Simulation summary

gaseous SiBr(NMe2)3⁺, doublet, cation of: bromotris(dimethylamino)silane by ωB97X-D3(BJ) -> ZPE correction 6.845 eV
zinc-blende AlAs (space group F-43m), interstitial O, neutral, 1e20 defects/cm³ by PBEsol (partly with r2SCAN force constants) + T-matrix and Boltzmann transport (remark: the same calculation in r2SCAN missed its lab check; from a small supercell, whose images affect the defect strongly; rough, as an atom is too loosely held to be harmonic) -> mean phonon-defect scattering rate τ⁻¹ at a frequency of 0.5 THz 0.033 ns⁻¹, mean phonon-defect scattering rate τ⁻¹ at a frequency of 1 THz 0.27 ns⁻¹, mean phonon-defect scattering rate τ⁻¹ at a frequency of 1.5 THz 2.7 ns⁻¹, mean phonon-defect scattering rate τ⁻¹ at a frequency of 2 THz 45 ns⁻¹, mean phonon-defect scattering rate τ⁻¹ at a frequency of 3 THz 46 ns⁻¹, mean phonon-defect scattering rate τ⁻¹ at a frequency of 4 THz 40 ns⁻¹
face-centered cubic aluminium by LAK (remark: not checked against measurements) -> ρ₀λ product (constant mean free path approximation) 5.42 ×10⁻¹⁶ Ω m²
reactant complex of the gas-phase oxidative addition Rh(acac)(CO) + NH3 → RhH(acac)(NH2)(CO), singlet; acac: acetylacetonate by PBE0-D3(BJ)//ωB97X-D3(BJ) (remark: not checked against measurements) -> H(298 K) − ΣH(free reactants, 298 K) -160.6 kJ mol⁻¹
adsorbed CH3C(C)CH2 on Al-terminated Al3Ta(110) by RPBE//rev-vdW-DF2 (remark: the same calculation in rev-vdW-DF2 missed its lab check) -> ΔE_form (ref. CH4(g) and H2(g)) 5.36 eV
Si dangling bond with two Si back bonds and one O back bond near the Si(001)/SiO2 interface after H addition, 1.3 Å into the Si from interface 1 by HISS (remark: one site in one model; a lower structure may be missing; the same calculation in HSE06 missed its lab check) -> dissociation energy for release of a free H atom, defect charge q = 0 in both initial and final states 3.70 eV, Eb vs. free H atom (EF = EV of Si, positive if bound) 3.30 eV, H binding energy with respect to the isolated atom, Fermi energy at the centre of the Si band gap (positive if binding is favourable) 3.70 eV, binding energy relative to an isolated H atom with the Fermi level at the Si conduction band minimum (positive = bound) 3.70 eV
(Mg, Sn)-codoped AlN in the rocksalt structure (4.17% and 4.17% of cation sites, respectively), stress-free, one quasi-random Al44Mg2Sn2N48 cell by DFT-r2SCAN (remark: the same calculation in r2SCAN+rVV10 missed its lab check) -> relative energy (wurtzite phase = 0) 359.5 meV per formula unit
Ti3AlC(001)/monoclinic HfO2(001)/Ti3AlC(001), Al atom (bonded to 12 Ti at 2.82 to 3.06 Å; 4.1 Å into the electrode from the electrode's outer plane) in a stack by DFT-r2SCAN (remark: one small model of the interface; the stack's own moments are left out) -> q_Bader(Al) in the ground state -1.28 e
pristine W(110), reaction Mo(CO)6 → Mo(CO)5* + CO* at a full inhibitor layer of 3-hexyne (bound by hexyne → C6H9* + ½ H2; 3.4 per nm²), 1.48 nm² cell, gas at 10 Pa by transition-state theory on r2SCAN+rVV10 (remark: not checked against measurements; a structure isn't fully relaxed; from a constrained structure, not a true saddle; other bonds change too; with estimated vibrations) -> log10 kr (reverse reaction, kr in s⁻¹) at 250 °C 1.7
monoclinic HfO2 (space group P21/c), Ba on Hf's site next to interstitial H, charge -1, C1 symmetry, atom: the defect's H, with 1 O, 1 Hf and 1 Ba as neighbours by DFT-r2SCAN -> on-site force constant along the stiffest axis (all other atoms fixed) 44.0 eV/Å², intermediate principal value of the onsite force-constant tensor Φii (all other atoms clamped) 3.09 eV/Å², minimum principal value of the onsite force-constant tensor Φii (all other atoms clamped) 1.35 eV/Å², harmonic zero-point energy difference (H minus D) 88 meV
gaseous IrCp(C4H6), name: (butadiene)(cyclopentadienyl)iridium by ωB97M-V//ωB97X-D3(BJ) (remark: the ion is at best metastable) -> Ir 5d contribution to the orbital occupied by the extra electron in the rearranged anion 54 %, C 2p contribution to the orbital occupied by the extra electron in the rearranged anion 35 %, RMS orbital radius r_rms of the additional electron in the rearranged negative ion 1.9 Å
bare Cu(111), ordered monolayer of the carboxylic acid C19H38O2 (R-COOH → RCOO* + ½ H2, R = octadecyl), 5.21 molecules per nm², 2 per cell by rev-vdW-DF2 (remark: this kind of calculation missed its lab check; such changes were mostly too negative) -> Φ_coated − Φ_uncoated -1.03 eV